formula & space group & functional & result \\
\hline
tetragonal NaAuC$_{2}$ & P4/mmm & r2SCAN & 5d orbital population per Au atom (occupied states) 9.5; gold 5d band centre (filled states only, valence band top at zero) -2.79 eV; 2p orbital population per C atom (occupied states) 3.3; carbon 2p band centre (filled states only, valence band top at zero) -3.21 eV \\
trigonal BaSrPd$_{2}$As$_{2}$ & P-3m1 & r2SCAN+rVV10 & 5p orbital population per Ba atom (occupied states) 6.0; mean energy of the filled barium 5p states measured from the Fermi level -13.10 eV; 4d orbital population per Pd atom (occupied states) 9.4; mean energy of the filled palladium 4d states measured from the Fermi level -2.74 eV; 4s orbital population per As atom (occupied states) 1.7; mean energy of the filled arsenic 4s states measured from the Fermi level -10.54 eV \\
tetragonal Ti$_{5}$NbIr$_{2}$ & P-4m2 & r2SCAN & 3d orbital population per Ti atom (occupied states) 2.9; mean energy of the filled titanium 3d states measured from the Fermi level -1.45 eV; 4d orbital population per Nb atom (occupied states) 4.4; mean energy of the filled niobium 4d states measured from the Fermi level -1.99 eV; 5d orbital population per Ir atom (occupied states) 7.9; mean energy of the filled iridium 5d states measured from the Fermi level -3.18 eV \\
orthorhombic ZnSeO$_{3}$ (zinc selenite) & Pnma & r2SCAN & 3d orbital population per Zn atom (occupied states) 10; zinc 3d band centre (filled states only, valence band top at zero) -4.66 eV; 4p orbital population per Se atom (occupied states) 2.1; selenium 4p band centre (filled states only, valence band top at zero) -4.99 eV; 2p orbital population per O atom (occupied states) 5.0; oxygen 2p band centre (filled states only, valence band top at zero) -3.13 eV \\
tetragonal ZnGaAl$_{5}$ & P4/mmm & r2SCAN & 3d orbital population per Zn atom (occupied states) 9.9; mean energy of the filled zinc 3d states measured from the Fermi level -8.03 eV; 4s orbital population per Ga atom (occupied states) 1.2; mean energy of the filled gallium 4s states measured from the Fermi level -5.76 eV; 4p orbital population per Ga atom (occupied states) 2.1; mean energy of the filled gallium 4p states measured from the Fermi level -4.42 eV \\
tetragonal Sr$_{2}$Pt$_{4}$InSb$_{3}$ & P-4m2 & r2SCAN & 5s orbital population per Sb atom (occupied states) 1.6; mean energy of the filled antimony 5s states measured from the Fermi level -10.17 eV; 5p orbital population per Sb atom (occupied states) 3.6; mean energy of the filled antimony 5p states measured from the Fermi level -3.96 eV \\
LaCo2Si2 & P4/nmm & r2SCAN & 3p orbital population per Si atom (occupied states) 2.9; mean energy of the filled silicon 3p states measured from the Fermi level -3.34 eV \\
trigonal FePd$_{7}$Cu$_{4}$ & P-3m1 & r2SCAN & 3d orbital population per Fe atom (occupied states) 6.3; mean energy of the filled iron 3d states measured from the Fermi level -4.14 eV; 4d orbital population per Pd atom (occupied states) 9.4; mean energy of the filled palladium 4d states measured from the Fermi level -2.70 eV; 3d orbital population per Cu atom (occupied states) 9.8; mean energy of the filled copper 3d states measured from the Fermi level -2.21 eV \\
orthorhombic AuSbSe & Pmn2$_{1}$ & r2SCAN+rVV10 & 4p orbital population per Se atom (occupied states) 4.5; mean energy of the filled selenium 4p states measured from the Fermi level -3.73 eV \\
orthorhombic Sc$_{2}$Cu$_{3}$Ga$_{4}$ & Cmce & r2SCAN & 4p orbital population per Ga atom (occupied states) 2.6; mean energy of the filled gallium 4p states measured from the Fermi level -3.28 eV \\
rhombohedral PdPtBi$_{6}$ & R-3 & r2SCAN+rVV10 & 6p orbital population per Bi atom (occupied states) 3.1; mean energy of the filled bismuth 6p states measured from the Fermi level -2.87 eV \\
orthorhombic LiY$_{2}$Ti$_{2}$O$_{5}$S$_{2}$ & Immm & r2SCAN & 4d orbital population per Y atom (occupied states) 1.3; mean energy of the filled yttrium 4d states measured from the Fermi level -5.14 eV; 3d orbital population per Ti atom (occupied states) 2.1; mean energy of the filled titanium 3d states measured from the Fermi level -5.61 eV; 2p orbital population per O atom (occupied states) 5.0; mean energy of the filled oxygen 2p states measured from the Fermi level -6.03 eV \\
FrHg5Cl11 & C2/m & r2SCAN+rVV10 & 5d orbital population per Hg atom (occupied states) 9.9; mercury 5d band centre (filled states only, valence band top at zero) -5.29 eV; 3p orbital population per Cl atom (occupied states) 5.6; chlorine 3p band centre (filled states only, valence band top at zero) -1.52 eV \\
monoclinic Ca$_{2}$CuIn$_{3}$ & Cm & r2SCAN & 3d orbital population per Cu atom (occupied states) 9.8; mean energy of the filled copper 3d states measured from the Fermi level -2.91 eV; 5s orbital population per In atom (occupied states) 1.3; mean energy of the filled indium 5s states measured from the Fermi level -5.65 eV; 5p orbital population per In atom (occupied states) 2.7; mean energy of the filled indium 5p states measured from the Fermi level -2.32 eV \\
tetragonal Zr$_{2}$FeCoIr$_{2}$Al$_{2}$ & P-4m2 & r2SCAN & 5d orbital population per Ir atom (occupied states) 8.0; mean energy of the filled iridium 5d states measured from the Fermi level -3.52 eV; 3p orbital population per Al atom (occupied states) 2.4; mean energy of the filled aluminum 3p states measured from the Fermi level -3.67 eV \\
Ca3Au7Si2 & P2/m & r2SCAN & 5d orbital population per Au atom (occupied states) 9.7; mean energy of the filled gold 5d states measured from the Fermi level -4.80 eV; 3p orbital population per Si atom (occupied states) 3.5; mean energy of the filled silicon 3p states measured from the Fermi level -3.65 eV \\
LaAu2Zn3 & P6/mmm & r2SCAN & 3d orbital population per Zn atom (occupied states) 10; mean energy of the filled zinc 3d states measured from the Fermi level -7.51 eV \\
tetragonal Ra$_{2}$HfSe$_{4}$ & I4/mmm & r2SCAN+rVV10 & 5d orbital population per Hf atom (occupied states) 2.8; 4p orbital population per Se atom (occupied states) 5.0; selenium 4p band centre (filled states only, valence band top at zero) -1.77 eV \\
hexagonal Mg$_{3}$PtIn$_{3}$ & P6$_{3}$/mmc & r2SCAN & 5d orbital population per Pt atom (occupied states) 9.3; mean energy of the filled platinum 5d states measured from the Fermi level -3.84 eV; 5s orbital population per In atom (occupied states) 1.3; mean energy of the filled indium 5s states measured from the Fermi level -5.47 eV; 5p orbital population per In atom (occupied states) 2.4; mean energy of the filled indium 5p states measured from the Fermi level -3.19 eV \\
trigonal LaMgAg$_{2}$In$_{2}$ & P-3m1 & r2SCAN & 5d orbital population per La atom (occupied states) 2.2; mean energy of the filled lanthanum 5d states measured from the Fermi level -1.68 eV; 4f orbital population per La atom (occupied states) 0.1; mean energy of the filled lanthanum 4f states measured from the Fermi level -1.22 eV; 4d orbital population per Ag atom (occupied states) 9.8; mean energy of the filled silver 4d states measured from the Fermi level -5.12 eV \\
tetragonal MoMn$_{2}$Ni$_{9}$ & P4/mmm & r2SCAN & 4d orbital population per Mo atom (occupied states) 5.4; mean energy of the filled molybdenum 4d states measured from the Fermi level -3.65 eV; 3d orbital population per Mn atom (occupied states) 5.7; mean energy of the filled manganese 3d states measured from the Fermi level -2.70 eV; 3d orbital population per Ni atom (occupied states) 8.8; mean energy of the filled nickel 3d states measured from the Fermi level -2.30 eV \\
orthorhombic CmRhIr & Imma & r2SCAN & 5d orbital population per Ir atom (occupied states) 7.9; mean energy of the filled iridium 5d states measured from the Fermi level -2.84 eV \\
C20H10Cl6O2 & P-1 & r2SCAN+rVV10 & 2p orbital population per C atom (occupied states) 2.6; carbon 2p band centre (filled states only, valence band top at zero) -4.90 eV; 1s orbital population per H atom (occupied states) 0.7; hydrogen 1s band centre (filled states only, valence band top at zero) -5.60 eV; 2p orbital population per O atom (occupied states) 4.5; oxygen 2p band centre (filled states only, valence band top at zero) -3.96 eV \\
monoclinic MnAu$_{6}$Sn & C2/m & r2SCAN & 5p orbital population per Sn atom (occupied states) 2.9; mean energy of the filled tin 5p states measured from the Fermi level -4.25 eV \\